Simulation summary

Compound  Symmetry  System  Method  Result
Cu₂CdGeS₂Se₂  Fmm2  (001) in-plane biaxial strain of -2.4%  LDA  strain energy per atom 6.627 meV per atom; average in-plane stress (σxx + σyy)/2 (tensile > 0) -2.176 GPa
Na₂AgCl₃  Immm  (001) in-plane biaxial strain of -2%  PBEsol+D3(BJ)  strain energy per atom 3.274 meV per atom; average in-plane stress (σxx + σyy)/2 (tensile > 0) -1.222 GPa
NbO  Pm3̄m  +1% [111] uniaxial strain  PET-MAD-S 1.6 (machine-learned potential)  strain energy per atom 0.908 meV per atom; uniaxial normal stress (compression negative) 2.240 GPa
Ga₆AlAsSb₆  Imm2  ε = +1% along [100], all other strain components zero  PBEsol  strain energy per atom 0.877 meV per atom; uniaxial normal stress (compression negative) 1.005 GPa
Ta₂O₅  Cmmm  (001) in-plane biaxial strain of +1%  r2SCAN  strain energy per atom 5.057 meV per atom; average in-plane stress (σxx + σyy)/2 (tensile > 0) 5.734 GPa
Ba₃Au₂Zn₂As₄  P3̄m1  ε = +3% along [11̄00], all other strain components zero  r2SCAN+D4  strain energy per atom 7.589 meV per atom; uniaxial normal stress (compression negative) 3.068 GPa
ordered Ga₀.₅Al₀.₅N  R3̄m  strained +4.5% in shear between [0001] and [11̄00]  PBEsol  strain energy per atom 8.204 meV per atom; shear stress 6.588 GPa
Cs2RbAsF6  Fm-3m  +1.6% uniaxial strain along [110], other dimensions held  r2SCAN  strain energy per atom 0.833 meV per atom; uniaxial normal stress (compression negative) 0.768 GPa
MgO  -  +2% [001] uniaxial strain  PBEsol  strain energy per atom 2.641 meV per atom; uniaxial normal stress (compression negative) 4.413 GPa
SiP  C2/m  -1.5% [010] uniaxial strain  rVV10  strain energy per atom 2.198 meV per atom; uniaxial normal stress (compression negative) -2.276 GPa
Al₂BP₂As  I4̄m2  (001) in-plane biaxial strain of -1.6%  r2SCAN  strain energy per atom 5.248 meV per atom; average in-plane stress (σxx + σyy)/2 (tensile > 0) -2.945 GPa
RbMgH₂F  P4/mmm  +2.25% [110] uniaxial strain  LDA  strain energy per atom 2.030 meV per atom; uniaxial normal stress (compression negative) 2.220 GPa
MgCa₂F₆  P3̄1m  +1.5% [0001] uniaxial strain  r2SCAN  strain energy per atom 0.505 meV per atom; uniaxial normal stress (compression negative) 0.802 GPa
akimotoite (MgSiO3)  R-3  +2.25% shear strain between [11-20] and [0001]  r2SCAN  strain energy per atom 1.515 meV per atom; shear stress 2.466 GPa
γ-GaSe  R3m  +2.4% uniaxial strain along [1-100]  rev-vdW-DF2  strain energy per atom 3.560 meV per atom; uniaxial normal stress (compression negative) 1.899 GPa
Sn5GeSi4C2  Cm  +1% biaxial strain in the (001) plane  PBEsol  strain energy per atom 2.361 meV per atom; average in-plane stress (σxx + σyy)/2 (tensile > 0) 1.734 GPa